When Bi<sub>3</sub>SbSc<sub>4</sub>Se<sub>4</sub> in I4mm is calculated with SCAN (remark: doubtful: it includes the strain energy of another functional's geometry), the enthalpy of mixing ΔH<sub>mix</sub> from the P4/nmm end members ScSbSe and ScBiSe is 2.799 meV per atom.